Computed values

r2SCAN+rVV10 gives the band of the C-C stretch of CH bonded to two C and Hf (mixed with the bend of CH bonded to two C and Hf; 2 modes per cell) at the reacting site after the step O-H* + HfCp(NMe2)3 → O-Hf(C5H5)(NMe2)2* + HNMe2 on Q³ α-cristobalite SiO2(101) surface (4.9 SiOH nm⁻²) (A_cell = 1.6 nm²) (remark: such values missed their lab check in r2SCAN+rVV10; the product may have lower forms) a harmonic freq. (intensity-weighted avg.) of 1394 cm^-1 and a harmonic frequency ω of the deuterated analog (D for H) of 1365 cm^-1.